Calculated properties

formula	case	method	remark	result
holes self-trapped as a peroxide in the +2 charge state in amorphous indium gallium oxide (In:Ga atomic ratio 1:2)	in the few-Å vicinity of a VBM O atom, initially threefold coordinated (Ga 1.80 Å, In 2.13 Å, In 2.20 Å)	DD-PBE0	a learned potential made the glass; not checked against measurements, and a related check on crystals missed; one site in one model	transition level ε(+2/0) measured down from the CBM 2.14 eV; transition level ε(+2/0) measured from the VBM 1.76 eV
amorphous InGaZnO₄	O atom (bonded to 2 Ga and 2 Zn; to 1 In, 1 Ga and 2 Zn without the defect; 2.13 Å from the defect) at an O vacancy (charge +2; the missing O was bonded to 2 Ga and 1 Zn; nearest metals Zn at 1.6 Å, Ga at 2.3 Å, Ga at 2.3 Å, Ga at 2.6 Å and Ga at 3.2 Å)	HSE06 on r2SCAN geometries	such values missed their lab check; a learned potential made the glass; the sign means little, as η is near 1	¹⁷O C_Q -2.54 MHz